First-principles data

Within r²SCAN with hybrid band edges, Nb0.5Sc0.5O1.22N0.52 on top of GaN (remark: a learned potential made the glass; this method failed a lab check: barrier for electrons) is found to have a conduction-band offset (Nb0.5Sc0.5O1.22N0.52 minus GaN) of 0.593 eV. Within HSE06 with r²SCAN's spin-orbit shift, the Sb2Te3/BiOI vdW heterojunction is found to have a calculated bandgap of BiOI of 2.015 eV and a calculated bandgap of Sb2Te3 of 0.718 eV. ZrO2 with a Zr3Ga metal gate was studied in DFT (r2SCAN) (remark: a learned potential made the glass), where its work function Φ of the detached electrode equals 3.457 eV and its W_sep (unrelaxed) equals 3.851 J/m2. Within r²SCAN+rVV10, cubic ThSe(100)/orthorhombic CdP2(100) (remark: this method failed a lab check: work of separation) is found to have a work of separation W_sep of 0.77 J/m2.